Simulation summary

Compound, System, Theory, Result
product complex of the gas-phase ligand exchange MoH2Cp2 + SiCl4 → MoHCp2Cl + SiHCl3, S = 0, ωB97X-D3(BJ), interatomic distance R(Mo-H) for the bond cleaved during the reaction 3.67 angstrom; Mayer bond order of the Mo–H bond broken in the reaction 0.00; interatomic distance R(Si-Cl) for the bond cleaved during the reaction 3.82 angstrom; Mayer bond order of the Si–Cl bond broken in the reaction 0.00; Mo–Cl separation for the bond created by the reaction 2.46 angstrom; Mayer bond order of the new Mo–Cl bond made by the reaction 0.80
product complex of the gas-phase silylation MoH2Cp2 + Si2Cl6 → MoH(SiCl3)Cp2 + SiHCl3, S = 0, ωB97X-D3(BJ), "interatomic distance R(Mo-H) for the bond cleaved during the reaction 4.02 angstrom; Mayer bond order of the Mo–H bond broken in the reaction 0.00; Si···Si separation for the bond broken by the reaction 4.58 angstrom; MBO(Si–Si), bond broken by the reaction 0.00; Mo–Si separation for the bond created by the reaction 2.45 angstrom; Mayer bond order of the new Mo–Si bond made by the reaction 0.95"